According to r²SCAN+U, FeAlRh2O6 (iron aluminum rhodium oxide) (#146) has a maximum local moment m_max of 3.90 μB, a net magnetization of 0.00 T and a ferromagnetic stabilization energy relative to the lowest competing magnetic order of -2 meV per magnetic atom.
According to r²SCAN+U, Ba4Fe6O13 (barium iron oxide) (#217) has a density of 4.07 g cm⁻³ and a decomposition energy ΔE_d (compound minus competing phases) of 69 meV/atom.
At the DFT (r2SCAN) level, the (010) surface of FeSi (P21/c) shows a work function of 4.40 eV.
According to a learned potential, on a structure that the potential relaxed and DFT didn't, SiB5C (#12) has a volume after relaxation with a machine-learning interatomic potential instead of DFT of 8.72 Å^3/atom, a ΔE_f with both energy and relaxation from an ML potential instead of DFT of -0.011 eV per atom and a ΔE_MLIP vs. competing phases (MLIP-relaxed, not DFT-relaxed) of 102 meV/atom.
According to r²SCAN+rVV10, NaLi5S3 (sodium lithium sulfide) (#44) has a density of 1.71 g cm⁻³, a decomposition energy ΔE_d (compound minus competing phases) of 40 meV/atom and a cohesive energy of 3.49 eV per atom.
According to r²SCANh, Sr2Ga2O5 (strontium gallium oxide) (#61) has a calculated min. direct gap of 4.66 eV, a calculated SOC-corrected band gap of 4.66 eV, a density of 5.11 g cm⁻³ and a decomposition energy ΔE_d (compound minus competing phases) of -1 meV/atom.
According to r²SCAN+rVV10, La2VTe5 (lanthanum vanadium telluride) (#11) has a density of 6.50 g cm⁻³, a decomposition energy ΔE_d (compound minus competing phases) of 62 meV/atom and a cohesive energy of 4.57 eV per atom.
At the r²SCAN+rVV10 level, Au2RuO6 (gold ruthenium oxide) (#14) shows a volume per atom of 11.9 Å^3/atom.
At the r²SCAN+U level, CuMnSc2O5 (copper manganese scandium oxide) (#187) shows a resultant moment per magnetic site with spin orientations relaxed of 0.00 μB.
According to the learned potential PET-MAD, at its own relaxed structure and not DFT's, Zn3Ge3N2 (#1) has a volume after relaxation with a machine learning potential of 14.84 Å^3/atom, a formation energy from a machine learning potential at its own optimized geometries of -0.028 eV per atom and an energy relative to competing phases from a machine-learning potential at its own optimized geometries of 145 meV/atom.
At the DFT (r2SCAN) level, 2H-silver aluminum oxide shows a density of 6.30 g cm⁻³, a decomposition energy ΔE_d (compound minus competing phases) of -59 meV/atom and a cohesive energy of 5.21 eV per atom.
According to DFT (r2SCAN), Ti2MoCo4Al intermetallic (#123) has a volume per atom of 13.0 Å^3/atom.
At the DFT (r2SCAN) level, ReCoCu2AuGe (P21/m) (remark: the magnetic order is undecided) shows a magnetic moment per atom of 0.30 Bohr magnetons per atom.
According to DFT-PBEsol, Ti3OsIr intermetallic (#99) has a volume per atom of 14.7 Å^3/atom.
According to DFT (r2SCAN), VCr3Ru4Pt3Be3 (#99) has an E_form of -0.38 eV per atom.
According to DFT (r2SCAN), Ba2NiO4 (barium nickel oxide) (#139) (remark: the magnetic order is undecided) has a magnetic moment per atom of 0.11 Bohr magnetons per atom.